{"compound": "TiVGe", "space_group": "I4/mmm", "system": "neutral Ge vacancy, calculated in a cell of 30 atoms", "method": "HSE06", "DOS within ~0.4 eV of EF [states/eV per atom]": 0.470}